Computed values

r²SCAN+rVV10 gives CdGaSbS in Pmn21 (temperature: 300) a lattice thermal conductivity along the most conductive direction at room temperature (BTE, r2SCAN) of 10.65 W/(m·K), a Tr(κL)/3 of the isotopically pure material at room temperature (BTE, r2SCAN functional) of 9.13 W/(m·K), a four-phonon contribution to the total scattering rate of heat-carrying phonons at room temperature (BTE, r2SCAN) of 16.8 %, a cutoff MFP giving half of the total lattice thermal conductivity at room temperature by the BTE with the r2SCAN meta-GGA of 186.4 nm, an a-axis lattice thermal conductivity at room temperature (r2SCAN, phonon BTE) of 10.65 W/(m·K) and a lattice thermal conductivity along the b axis at room temperature (BTE, r2SCAN) of 7.51 W/(m·K).
r²SCAN predicts that CaBe2Te3 in Cc has a lattice thermal conductivity along the most conductive direction at room temperature (BTE, r2SCAN) of 2.99 W/(m·K).
r²SCAN gives magnesium palladium telluride (MgPdTe) in F-43m (temperature: 300) (remark: without scattering by electrons; metallic, and in good metals electrons carry most of the heat; the lattice part leaves out scattering by electrons, so may be too high) a lattice thermal conductivity along the most conductive direction at room temperature (BTE, r2SCAN) of 4.79 W/(m·K), a Tr(κL)/3 of the isotopically pure material at room temperature (BTE, r2SCAN functional) of 4.87 W/(m·K), an a-axis lattice thermal conductivity at room temperature (r2SCAN, phonon BTE) of 4.79 W/(m·K), a lattice thermal conductivity along the b axis at room temperature (BTE, r2SCAN) of 4.79 W/(m·K) and a c-axis κ_lat at room temperature from first-principles Boltzmann transport (r²SCAN) of 4.79 W/(m·K).
r²SCAN gives Mg2Li2Ge5O13 in P-1 (temperature: 300) a lattice thermal conductivity along the most conductive direction at room temperature (BTE, r2SCAN) of 1.48 W/(m·K), a Tr(κL)/3 of the isotopically pure material at room temperature (BTE, r2SCAN functional) of 1.23 W/(m·K), a four-phonon contribution to the total scattering rate of heat-carrying phonons at room temperature (BTE, r2SCAN) of 31.0 %, a cutoff MFP giving half of the total lattice thermal conductivity at room temperature by the BTE with the r2SCAN meta-GGA of 1.6 nm, an a-axis lattice thermal conductivity at room temperature (r2SCAN, phonon BTE) of 1.37 W/(m·K) and a lattice thermal conductivity along the b axis at room temperature (BTE, r2SCAN) of 0.93 W/(m·K).
r²SCAN predicts that chalcopyrite BeSnAs2 in I-42d has a lattice thermal conductivity along the most conductive direction at room temperature (BTE, r2SCAN) of 26.61 W/(m·K).
r²SCAN+rVV10 predicts that MgCd2Se3 in Imm2 has a lattice thermal conductivity along the most conductive direction at room temperature (BTE, r2SCAN) of 5.58 W/(m·K).
r²SCAN predicts that BeZnSn2As4 in I-4 (temperature: 300) has a lattice thermal conductivity along the most conductive direction at room temperature (BTE, r2SCAN) of 19.23 W/(m·K), a Tr(κL)/3 of the isotopically pure material at room temperature (BTE, r2SCAN functional) of 19.41 W/(m·K), a four-phonon contribution to the total scattering rate of heat-carrying phonons at room temperature (BTE, r2SCAN) of 10.1 %, a cutoff MFP giving half of the total lattice thermal conductivity at room temperature by the BTE with the r2SCAN meta-GGA of 202.9 nm, an a-axis lattice thermal conductivity at room temperature (r2SCAN, phonon BTE) of 19.23 W/(m·K) and a lattice thermal conductivity along the b axis at room temperature (BTE, r2SCAN) of 19.23 W/(m·K).
r²SCAN predicts that Sr2CN2Cl2 in C2/m has a lattice thermal conductivity along the most conductive direction at room temperature (BTE, r2SCAN) of 4.79 W/(m·K).
r²SCAN+rVV10 predicts that WTeS in P-3m1 has a lattice thermal conductivity along the most conductive direction at room temperature (BTE, r2SCAN) of 41.83 W/(m·K).
r²SCAN predicts that GeSi2O6 in C2 (temperature: 300) has a lattice thermal conductivity along the most conductive direction at room temperature (BTE, r2SCAN) of 8.94 W/(m·K), a Tr(κL)/3 of the isotopically pure material at room temperature (BTE, r2SCAN functional) of 6.39 W/(m·K), a four-phonon contribution to the total scattering rate of heat-carrying phonons at room temperature (BTE, r2SCAN) of 30.9 %, a cutoff MFP giving half of the total lattice thermal conductivity at room temperature by the BTE with the r2SCAN meta-GGA of 23.0 nm, an a-axis lattice thermal conductivity at room temperature (r2SCAN, phonon BTE) of 4.59 W/(m·K) and a lattice thermal conductivity along the b axis at room temperature (BTE, r2SCAN) of 5.52 W/(m·K).
r²SCAN gives β-lithium orthotantalate a lattice thermal conductivity along the most conductive direction at room temperature (BTE, r2SCAN) of 3.09 W/(m·K).
r²SCAN+rVV10 predicts that magnesium cadmium sulfide (MgCd2S3) in Imm2 has a lattice thermal conductivity along the most conductive direction at room temperature (BTE, r2SCAN) of 10.41 W/(m·K).
r²SCAN gives In4Te3 (tetraindium tritelluride) in Pnnm a lattice thermal conductivity along the most conductive direction at room temperature (BTE, r2SCAN) of 0.88 W/(m·K).
r²SCAN predicts that Ba3Sn2 in P43212 has a lattice thermal conductivity along the most conductive direction at room temperature (BTE, r2SCAN) of 0.72 W/(m·K).
r²SCAN gives CuPt-ordered In0.5Ga0.5P a lattice thermal conductivity along the most conductive direction at room temperature (BTE, r2SCAN) of 45.74 W/(m·K).
r²SCAN gives silver mercury sulfide (AgHgS) in C2/m a lattice thermal conductivity along the most conductive direction at room temperature (BTE, r2SCAN) of 1.24 W/(m·K).